Simulation summary

HSE06 run on alpha-quartz SiO2 (space group P3221), Y on Si's site, charge 0, spin 1/2, about C1 symmetry, nucleus: Y with 6 O at 2.02 to 2.88 Å, part of the defect, 2.59 Å from the atom with the most spin (remark: the isotropic part lacks core polarization) finished: ⁸⁹Y isotropic hyperfine coupling constant = 3.20 MHz, ⁸⁹Y dipolar hyperfine coupling constant T (A∥ = A_iso + 2T) = -0.03 MHz